Calculated properties

1. Si (elemental silicon) (Fd-3m, No. 227), ordered alloy with Zn on 1 of 16 Si sites, Si15Zn (F-43m), uncharged cell, pure shear stress on (111) along [11-2], other stresses zero: DFT-r2SCAN shear stress based on instantaneous area at a shear strain γ of 21% 6.75 GPa, shear stress based on instantaneous area at a shear strain γ of 24.5% 7.24 GPa, shear stress based on instantaneous area at a shear strain γ of 28% 7.65 GPa, shear stress based on instantaneous area at a shear strain γ of 31.5% 7.99 GPa, shear stress based on instantaneous area at a shear strain γ of 35% 8.03 GPa, shear stress based on instantaneous area at a shear strain γ of 38.5% 7.85 GPa
2. cubic RuAl (ruthenium monoaluminide) (Pm-3m, No. 221), under (110)[001] shear, all other stress components relaxed: DFT-r2SCAN (remark: run without spin, though a magnetic state lies lower at the highest stress) shear stress based on instantaneous area at a shear strain γ of 1.4% 1.87 GPa, shear stress based on instantaneous area at a shear strain γ of 3.5% 4.65 GPa, shear stress based on instantaneous area at a shear strain γ of 7% 9.02 GPa, shear stress based on instantaneous area at a shear strain γ of 10.5% 12.8 GPa, shear stress based on instantaneous area at a shear strain γ of 14% 15.7 GPa, shear stress based on instantaneous area at a shear strain γ of 17.5% 17.7 GPa
3. rhombohedral LiTaO3 (lithium metatantalate) (R3c, No. 161), LiNbO3-type crystal, [-1100] shear loading on (0001), cell otherwise free to relax: DFT-PBEsol (remark: past the first instability in r2SCAN) shear stress based on instantaneous area at a shear strain γ of 17.5% 12.6 GPa, shear stress based on instantaneous area at a shear strain γ of 18.4% 12.6 GPa, shear stress based on instantaneous area at a shear strain γ of 19.2% 12.6 GPa, shear stress based on instantaneous area at a shear strain γ of 21% 12.9 GPa, shear stress based on instantaneous area at a shear strain γ of 24.5% 12.6 GPa, shear stress based on instantaneous area at a shear strain γ of 28% 10.9 GPa
4. MoSi2 (I4/mmm), C11b structure, under a constant hydrostatic tension of 2 GPa, in shear on (110) along [1-11], other stresses relaxed, stress and strain counted from the hydrostatic state: DFT-PBEsol shear stress based on instantaneous area at a shear strain γ of 21% 27.9 GPa, shear stress based on instantaneous area at a shear strain γ of 24.5% 28.8 GPa, shear stress based on instantaneous area at a shear strain γ of 28% 28.3 GPa, shear stress based on instantaneous area at a shear strain γ of 31.5% 26.2 GPa
5. AlN (aluminium nitride) (P63mc, No. 186), ordered alloy with Y on 1 of 6 Al sites, hexagonal wurtzite, P31m-symmetric Al5YN6 cell with no net charge, shear deformation in the (10-10)[-12-10] system, otherwise stress-free: DFT-r2SCAN shear stress based on instantaneous area at a shear strain γ of 21% 14.9 GPa, shear stress based on instantaneous area at a shear strain γ of 24.5% 15.7 GPa, shear stress based on instantaneous area at a shear strain γ of 28% 15.9 GPa, shear stress based on instantaneous area at a shear strain γ of 31.5% 15.4 GPa
6. TaN (P-6m2), WC-type structure, under a constant hydrostatic pressure of 4 GPa, in shear on (0001) along [1-100], other stresses relaxed, stress and strain counted from the hydrostatic state: RPBE shear stress based on instantaneous area at a shear strain γ of 15.4% 26.2 GPa, shear stress based on instantaneous area at a shear strain γ of 17.5% 25.5 GPa, shear stress based on instantaneous area at a shear strain γ of 21% 22.9 GPa
7. cubic Ge (germanium) (Fd-3m, No. 227), under (001)[100] shear, all other stress components relaxed: DFT-r2SCAN shear stress based on instantaneous area at a shear strain γ of 21% 10.5 GPa, shear stress based on instantaneous area at a shear strain γ of 23.6% 10.8 GPa, shear stress based on instantaneous area at a shear strain γ of 24.5% 10.7 GPa, shear stress based on instantaneous area at a shear strain γ of 26.2% 10.5 GPa, shear stress based on instantaneous area at a shear strain γ of 28% 9.93 GPa
8. orthorhombic NiSi (nickel monosilicide) (Pnma, No. 62), MnP-type, b < a < c, (101)[010] shear, all other stress components relaxed: DFT-r2SCAN (remark: not well converged with the k-mesh, so an early peak may not be real; past the peak, where the crystal may have given way) shear stress based on instantaneous area at a shear strain γ of 11.8% 11.9 GPa